Calculated properties

When SiGe (F-43m) at a substitutional Sb doping level of 7.3×10²⁰ cm⁻³ (Ge-site dopant fraction x = 3.12%) (ordered alloy, periodic array of neutral dopants, at the undoped r2SCAN lattice, no spin-orbit coupling) is calculated with LAK on r2SCAN geometries (remark: not checked against measurements), the free-electron-to-donor ratio n/N_D is 1.
We ran TASK on r2SCAN geometries on InAs (F-43m) with Si on 1.56% of the In sites (2.8×10²⁰ cm⁻³) (periodic array of neutral dopants, at the undoped r2SCAN+rVV10 lattice, no spin-orbit coupling) (remark: not checked against measurements) and found that its free-electron-to-donor ratio n/N_D is 1.
We ran r2SCAN on hafnium-doped R3m InGaZnO4 with a dopant concentration of 1.4×10²¹ cm⁻³ (11.1% of the gallium sites) (crystal with Ga and Zn in separate layers, periodic array of neutral dopants, at the undoped r2SCAN lattice, no spin-orbit coupling) (remark: not checked against measurements) and found that its free-electron-to-donor ratio n/N_D is 1.